At the PBEsol level, Al2PBr (Pmn21) shows an atomic volume of 26.7 Å³/atom.
At the MACE-MPA-0+D3(BJ) (machine-learned potential) level, Hf2SO (P-6m2) shows a bulk modulus of 156 GPa.
According to r2SCAN+rVV10, Y2Ir2MgAl (Pmma) (2 + 2 superlattice) has a density of states within about 0.4 eV of the Fermi energy of 0.590 states/eV per atom.
According to rVV10, GaPd2LaSb (Pma2) (2/2 superlattice) (remark: doubtful: it includes the strain energy of another functional's geometry) has a ΔE_f of -0.79 eV per atom.
According to MACE-MPA-0 (machine-learned potential), LuLa3 (Imm2) has a Debye temperature (elastic) of 135.6 K.
According to PBE, Ga2NP (P3m1) has a ρ_calc of 4.744 g/cc, a nearest-neighbor distance averaged over all atoms of 2.090 Å, a unit-cell edge length a of 3.554 Å, a lattice parameter c of 5.902 Å and a ⟨d_NN⟩ for Ga of 2.052 Å.
At the PET-OMAD-S (machine-learned potential) level, SnZrS3Te (P21) (4/4 superlattice) shows an atomic volume of 30.4 Å³/atom.
At the r2SCAN level, Ga3SbAs2 (P3m1) shows a calculated band gap of 0.00 eV.
At the PBEsol level, NiCoAsP (P-3m1) (2/2 superlattice) shows a density of states within about 0.4 eV of the Fermi energy of 0.604 states/eV per atom.
According to PBE, BiNa2SbS3Te (Cm) (3/3 superlattice) has an atomic volume of 26.2 Å³/atom.
According to LDA, FeCo2CSn (P4/mmm) (remark: doubtful) has a ΔE_f of -0.11 eV per atom.
At the CHGNet 0.3.0 (machine-learned potential) level, ordered BaTe0.5Se0.5 (P4/mmm) (3/3 superlattice) shows an atomic volume of 41.3 Å³/atom.
At the PBEsol level, Zn2HgCdS2Se2 (P3m1) (3/3 superlattice) shows an atomic volume of 23.7 Å³/atom.
According to PBE+D3(BJ), WSeS (P-6m2) (4/4 superlattice) has a hole effective mass m_h* harmonically averaged over directions of 0.797 m_0.
At the r2SCAN+rVV10 level, a 2D sheet of TaS2 (bilayer, one layer rotated by 180°, S directly above S) shows a density of states within about 0.2 eV of the Fermi energy of 0.504 states/eV per atom.
At the revPBE+D3(BJ) level, Zn2Cd4Se3S3 (Pm) (1/1 superlattice) shows a CBM effective mass of 0.11 m_0.